Simulation summary

Compound & Symmetry & Functional & Remark & Energy relative to the composition-weighted average of SiGe and SiC in their Cmc21 forms [meV per atom] \\
\hline
Si$_{3}$GeC$_{2}$ & P2$_{1}$ & GFN1-xTB (tight binding) & doubtful: the cell and its end members may not have kept one structure & 35.09 \\